Calculated properties

1. monoclinic C2ZnN2S2 in P2_1/c, #14: DFT (r2SCAN) conduction-band effective mass 0.95 m_0
2. orthorhombic AuBiOTe in Cmme, #67, at 1.5 GPa: DFT (PBEsol) average volume per atom 20.8 Å³ per atom
3. K5AuAs2 in R-3m, on the lattice of K5AuP2: hybrid DFT (HSE06) computed min. direct gap 1.864 eV
4. orthorhombic ZrCu2In in Pmmm, #47: hybrid DFT (HSE06) formation energy per atom -0.09 eV atom⁻¹
5. orthorhombic NbAuLi in Cmme, #67: DFT (PBEsol) (remark: without LO-TO splitting) highest Γ-point phonon frequency 363 cm^-1
6. monoclinic Bi3SbS4F4 in Pm, #6: PET-MAD-S 1.6+D3(BJ) (machine-learned potential) highest Gamma-point phonon wavenumber of the calculated cell 336.6 cm^-1
7. tetragonal K2NaNbSe4 in I-42m, #121: DFT-LDA second-order elastic constant C13 9.88 GPa, second-order elastic constant C33 48.84 GPa, second-order elastic constant C44 0.98 GPa, isotropic Poisson ratio (VRH) 0.394
8. Sr2SnPbSi in Pm: DFT (r2SCAN) computed E_gap 0.00 eV
9. cubic WCu3 in Pm-3m, #221: AM05 magnetization M 0.13 μB/atom
10. orthorhombic WSi2C3 in Imm2, #44, +0.75% [001] uniaxial strain: DFT (PBEsol) lowest optical phonon frequency at Γ (imaginary shown as negative) 168.8 cm^-1
11. rhombohedral Mg3Zn2S3Se2 in R3m, #160, -2.25% [1-100] uniaxial strain, lateral dimensions fixed: DFT (r2SCAN) computed E_gap 2.64 eV
12. rhombohedral KRhSe2 in R-3m, #166: GW (G0W0 from HSE06) computed E_gap 1.90 eV
13. cubic Cs2RbScF6 in Fm-3m, #225: DD-RSH-CAM computed min. direct gap 12.81 eV
14. orthorhombic MgSn2Bi2 in Cmc2_1, #36: optB88-vdW average volume per atom 31.3 Å³ per atom
15. BaMg3O4 in Cmmm: PBEsol+D3(BJ) conduction-band effective mass 0.28 m_0
16. tetragonal Ti3NbC2N2 in P4mm, #99, constrained to the Ti3VC2N2 lattice: SCAN average DOS within approximately ±0.2 eV of the Fermi level 0.345 states/eV per atom